With r²SCAN+rVV10, we obtain for V_O near the a-Al₂O₃/a-SiO₂ interface (6.1 Å into the amorphous SiO2 from interface 1, total charge 0, reaction: among the atoms of Si-Si + H2, a step that breaks H-H and forms Si-H and Si-H) (remark: one path at one site in one model; a more direct path may be much lower; may include a change elsewhere in the stack; not checked against measurements) an Ea (forward) of 1.03 eV and an Ea,rev of 3.94 eV. Calculations on defect complex V_O + 2 F near the heterointerface of an amorphous HfO₂ film on amorphous In₃GaZn₂O₈ (0.0 Å from interface 2 on the amorphous HfO₂ side) with hybrid DFT (HSE06) (remark: one site in one model; includes a wider rearrangement of the stack; a lower structure may be missing; not checked against measurements) yield a passivation reaction energy referenced to F₂ molecules, with the Fermi level at mid-gap of amorphous In₃GaZn₂O₈ (negative = exothermic) of -4.65 eV and an energy of the passivation reaction with 2 HF that releases H₂ (negative = exothermic), EF at midgap of amorphous In₃GaZn₂O₈ of 1.16 eV. With DFT (PBEsol), we obtain for rutile TiO₂ with 2 Y_Ti and 1 V_O per 8-f.u. cell (lowest-energy configuration found, (110) film under 0% biaxial strain, space group Imm2) (remark: not checked against measurements; for one orientation of the dopants) a lowest zone-center optical phonon frequency of the 23-atom cell without LO-TO splitting of 48 1/cm and a highest optical phonon frequency at q = 0 (23-atom cell, no non-analytical correction) of 809 1/cm. Calculations on the gas-phase oxidative addition RhCp(CO) + CH3CH2I → Rh(C2H5)CpI(CO) with transition-state theory with Eckart tunneling on PBE0-D3(BJ)//ωB97X-D3(BJ) (remark: the same calculation in ωB97M-V missed its lab check on rates; overstated, as the saddle lies below the reactants; may be far slower at low pressure; backside and radical paths weren't searched) yield a log₁₀[k∞(100 °C)/(cm³ molec⁻¹ s⁻¹)] of -11.5, a log₁₀[k∞(200 °C)/(cm³ molec⁻¹ s⁻¹)] of -12.4, a log₁₀[k∞(300 °C)/(cm³ molec⁻¹ s⁻¹)] of -12.9 and a log₁₀[k∞(400 °C)/(cm³ molec⁻¹ s⁻¹)] of -13.2. Calculations on HfO₂ doped with 6.25% W (cation-site basis) in the polar orthorhombic Pca2_1 phase, with 3.12% cation vacancies (cation-site basis) as charge compensation (stress-free cell, one SQS of composition Hf₂₉W₂O₆₄, uniform +P to -P reversal, polar ↔ spacer layers) with HSE06 on r²SCAN+rVV10 geometries (remark: not checked against measurements; may be too low, as this method's own top may lie elsewhere) yield a barrier height for polarization switching of 34.6 meV per formula unit. Calculations on a substitutional gallium atom (Ga_C) in carbon [Fd3̄m] with DFT (r2SCAN) yield a Bader charge on Ga for defect charge state q = 0 of 1.34 e and a Bader charge on Ga for defect charge state q = -1 of 1.33 e. With DFT (LDA), we obtain for the ferroelectric orthorhombic phase of ZrO₂ with 6.25% Ce on cation sites, the dopants filling neighbouring cation layers perpendicular to [010] one after another (unstrained Zr₃₀Ce₂O₆₄ supercell) an orientationally averaged static dielectric constant, clamped cell of 26.1, an ε11^S (static, a = long axis) of 22.2, a static dielectric constant along b at fixed strain of 27.8 and a static relative permittivity εr along the polar c-axis at constant strain of 28.1. Calculations on interstitial F in amorphous In-Ga-Zn oxide (In:Ga:Zn = 5:1:6) (at a site where it rests at charge -1 as a fluoride ion, with F bonded to Ga at 1.98 Å, Zn at 2.30 Å, Fermi level at the conduction band minimum, against ½F2) with DFT (r2SCAN) (remark: a learned potential made the glass; not checked against measurements; one site in one model) yield a charged-state formation energy (q = -1) of -2.96 eV. Calculations on the gas-phase dissociation SiF4(NMe3) → SiF3(NMe3) + F with r²SCAN-D4//ωB97X-D3(BJ) (remark: not checked against measurements) yield a bond dissociation energy at 0 K of 6.60 eV. With DFT (r2SCAN), we obtain for the Pd vacancy on Pd/Si-terminated Fe2P-type Pd2Si(11-21) (top atoms shifted to the lowest form found in the cut's own cell) (remark: not checked against measurements; the crystal distorts easily, so it may depend on the cell; the path runs obliquely to this direction) a magnitude of the imaginary frequency at the saddle point, across [112̄] of 2.5 THz. Calculations on a beryllium substitutional on gallium (Be_Ga) in ordered Ga₀.₁₂₅Al₀.₈₇₅N [Cm] (alloy with an ordered atomic arrangement) with DD-RSH-CAM (remark: this method missed its lab check on levels) yield a ZPL of the conduction-band-to-defect transition (initial charge state 0) of 4.24 eV, a Franck–Condon relaxation energy on electron trapping by the 0 charge state of 1.24 eV, an average phonon energy ⟨ħω⟩ for electron trapping at a defect of charge 0 of 66 meV, a Huang–Rhys factor (lower bound) for electron capture in the 0 charge state of 18.9, a configuration-coordinate crossing-point barrier for electron capture by the 0 charge state of 1.81 eV and a free-to-bound emission peak (radiative electron capture, initial q = 0) of 2.99 eV. Calculations on reacted PCl3 (split into P (on Al and Ru) and 3 × Cl (on Al and Ru)) on bare RuAl (110) substrate (θ = 1.00 nm⁻²) with r²SCAN on r²SCAN+rVV10 geometries (remark: other products may be lower) yield a WF after adsorption of 4.91 eV. Calculations on the Al vacancy on Al-terminated D023 Al3Zr(101) (unreconstructed, termination with the lowest surface energy) with DFT (PBEsol) (remark: the same calculation in r2SCAN missed its lab check on pure metals' adatoms; a lower path may exist) yield a migration energy perpendicular to [010] of 2.69 eV and an effective diffusion barrier across [010], formation energy plus migration barrier, stoichiometric crystal at 300 °C of 3.12 eV. Calculations on the fcc-Ir(111)/bcc-Mo(110)/fcc-Ir(111) double interface enclosing 2 atomic planes of Mo (stacking sequence from the bottom, 15:14:15 surface-cell match, coherency strain at most 1.4%, relative azimuthal rotation of close-packed rows between neighbours 11° then 11°, untwinned leads of identical orientation) with PBEsol + Landauer transport (remark: the same calculation in r2SCAN missed its lab check on sharp joins of pure metals; an idealized interface; a layer is distorted or partly rebuilt; a lower structure may exist) yield a resistance–area product (RA) of 1.47 fΩ m², a mean electron reflection probability of 73.7 % and a specific Landauer conductance (per unit area) of 0.5027 ×10¹⁵ S/m². With r²SCAN+rVV10, we obtain for the reaction C6H11* + H2O → C6H12O + H* at a full inhibitor layer of 3-hexyne (bound by hexyne + H* → C6H11*; 3.0 per nm²) on hydroxylated m-ZrO₂(1̄11) with 4.5 bridging OH/nm² (surface cell area 1.33 nm²) a d_H-O (new bond, product state) of 0.96 angstrom. With a mean-field microkinetic model on optB88-vdW//rev-vdW-DF2 (worse than guessing on published processes), we obtain for thermally activated ALD of NiSi on Ni/Si-terminated NiSi(111) with Ni[MeC(NMe)2]2 in the first half-cycle and Si₃H₈ in the second (doses: 10 Pa for 2 s then 100 Pa for 10 s, with 5 s purges, Me-amd: N,N'-dimethylacetamidinate) (remark: this model missed its lab check; growth from the precursor alone may be false; the precursor already loosens a ligand as it lands; the model has no sink for the precursor's carbon, so any that stays limits growth; saturation is unsure, as dense layers rebuild the surface; unlimited, CVD-like growth from an endless supply of gas, off the film's composition, with solid C favoured; the amount may depend on the film's assumed reach; the precursor alone deposits more if its residues can form a compound) a net Ni growth per cycle at 400 °C of 2000 atoms/nm² and a net Si growth per cycle at 400 °C of 3900 atoms/nm².